Within EAM (force field), hcp Ag (space group P63/mmc) (+0.75% biaxial strain in the (11-20) plane) is found to have an energy relative to the unstrained structure of 0.879 meV per atom and a mean in-plane stress (negative in compression) of 1.099 GPa.
Ba2ZrTiO6 (space group #25) (+3% biaxial strain in the (001) plane) was studied in DFT (LDA), where its energy relative to the unstrained structure equals 24.82 meV per atom and its mean in-plane stress (negative in compression) equals 9.610 GPa.
Within MACE-MPA-0 (machine-learned potential), B4P2AsSb (space group Pmm2) (+2% uniaxial strain along [001], other dimensions held) is found to have an energy relative to the unstrained structure of 3.908 meV per atom and an axial stress under uniaxial loading (tensile positive) of 4.468 GPa.
Within rVV10, GeBi2Sb2Se7 (space group P3m1) (-0.5% biaxial strain in the (0001) plane) is found to have an energy relative to the unstrained structure of 0.375 meV per atom and a mean in-plane stress (negative in compression) of -0.427 GPa.
TlInSSe (space group P4/mmm) (+3.6% biaxial strain in the (100) plane, other dimensions held) was studied in PET-MAD-S 1.6 (machine-learned potential), where its energy relative to the unstrained structure equals 22.13 meV per atom and its mean in-plane stress (negative in compression) equals 3.674 GPa.
Within SevenNet-l3i5 (machine-learned potential), Mn2NiGaN (space group #123) (+5.4% shear strain between [001] and [100]) is found to have an energy relative to the unstrained structure of 3.408 meV per atom and a shear stress component of 1.872 GPa.
BaZrIn6 (space group #123) (-1% uniaxial strain along [001]) was studied in PET-MAD-S 1.6 (machine-learned potential), where its energy relative to the unstrained structure equals 0.565 meV per atom and its axial stress under uniaxial loading (tensile positive) equals -0.673 GPa.
ScInAl2N4 (space group #82) (-3% biaxial strain in the (001) plane) was studied in DFT (PBEsol), where its energy relative to the unstrained structure equals 13.46 meV per atom and its mean in-plane stress (negative in compression) equals -5.963 GPa.
A nanosheet of AlIn4GaTe3Se3 (-1.5% biaxial strain in its plane) was studied in DFT (r2SCAN), where its energy relative to the unstrained structure equals 4.147 meV per atom and its average in-plane stress (tensile positive) equals -1.205 N/m.
Within PET-OMAD-S (machine-learned potential), MgCd2ZnS4 (space group #156) (+1.5% biaxial strain in the (0001) plane) is found to have an energy relative to the unstrained structure of 3.187 meV per atom and a mean in-plane stress (negative in compression) of 1.481 GPa.
Within rev-vdW-DF2, Pb6PAs3 (space group #166) (+0.5% biaxial strain in the (0001) plane) is found to have an energy relative to the unstrained structure of 0.200 meV per atom and a mean in-plane stress (negative in compression) of 0.173 GPa.
SnSiGe2 (space group #160) (+1.6% biaxial strain in the (0001) plane) was studied in MACE-MPA-0 (machine-learned potential), where its energy relative to the unstrained structure equals 4.540 meV per atom and its mean in-plane stress (negative in compression) equals 1.743 GPa.